First-principles data

Formula & Space group & Case & Method & Result \\
\hline
SnSi3O8 & C2 & - & DFT (PBE) & mean atomic volume 16.3 Å3/atom \\
GeMo3C3Sn & P3m1, No. 156 & - & rVV10 & ρ 6.312 g cm⁻³; mean nearest-neighbour distance 2.239 Å; cell length a 3.503 Å; c 12.76 Å; first-shell ⟨d⟩ at the Mo site 2.050 Å \\
Ca2SeSO6 & Pmn21, No. 31 & +1.2% isotropic strain within the (001) plane & HSE06@PBE & theoretical electronic band gap 5.78 eV \\
Co15Al4 & P4/mmm, No. 123 & -3% isotropic strain within the (001) plane & SevenNet-l3i5 (machine-learned potential) & energy difference ΔE with respect to the unstrained lattice 9.163 meV atom⁻¹; average in-plane stress (tensile positive) -4.627 GPa \\
Bi2Se & P-3m1, No. 164 & biaxially strained by +2.4% in the (10-10) plane, cell otherwise fixed & DFT (PBEsol) & energy difference ΔE with respect to the unstrained lattice 10.41 meV atom⁻¹; average in-plane stress (tensile positive) 2.131 GPa \\
Mn6Cu5Zn2 & I-42m, No. 121 & - & DFT (PBE) & magnetic moment per atom 0.00 μB/atom \\
L12 Co3Pt & - & P = 20 GPa & SevenNet-l3i5 (machine-learned potential) & mean atomic volume 11.2 Å3/atom \\
Ba3ZrSn2O9 & P4/mmm & - & DFT (PBEsol) & mean atomic volume 14.3 Å3/atom \\